When H2ILiS (Pmma, no. 51) is calculated with r2SCAN shifted to the HSE06 gap + spin-orbit coupling, the n∞ is 1.90, the high-frequency dielectric constant is 3.60, the refractive index at a wavelength of 589 nm is 1.95, the birefringence Δn at long wavelengths is 0.192, the optical anisotropy Δn (589 nm) is 0.222 and the Abbe number Vd is 24. When Al3Ca3CuSi2 (P-62m, no. 189) is calculated with DFT-r2SCAN, the interband part of Im ε(ω) at a photon energy of 0.5 eV is 11, the interband part of Im ε(ω) at a photon energy of 0.75 eV is 13, the interband part of Im ε(ω) at a photon energy of 1 eV is 33, the interband part of Im ε(ω) at a photon energy of 1.25 eV is 38, the interband part of Im ε(ω) at a photon energy of 1.5 eV is 28 and the interband part of Im ε(ω) at a photon energy of 2 eV is 27. We ran r2SCAN+U on AgF8Ni2Zn (C2/m, no. 12) and found that its ratio of bulk modulus to shear modulus is 3.57, its longitudinal sound velocity vL is 5.43 km s⁻¹, its S-wave velocity VS is 2.45 km s⁻¹, its average elastic wave velocity vm is 2.76 km s⁻¹, its Debye temperature is 358 K and its κph,min is 1.1 W m-1 K-1. When Ti2ZnIn (P4/mmm) is calculated with DFT-r2SCAN, the ωp is 3.46 eV, the rms band velocity at the Fermi level is 5.52 ×10⁵ m/s, the ρλ is 23.8 ×10⁻¹⁶ Ω m², the minimum plasma energy ħω_p is 2.01 eV, the maximum plasma energy ħω_p is 4.00 eV and the product of bulk resistivity and mean free path (ρ0λ) along the optimal axis is 18.6 ×10⁻¹⁶ Ω m².